Crystal & Space group & System & Method & Remark & Result \\
\hline
SnPbSi & Imm2 & on the lattice of SnGeSi & SevenNet-l3i5 (machine-learned potential) & without LO-TO splitting & highest phonon wavenumber at q = 0 (without LO–TO splitting) 530 1/cm \\
Be2Mg2Se3Te & R3m & - & HSE06 & - & V/N 23.0 Å³/atom \\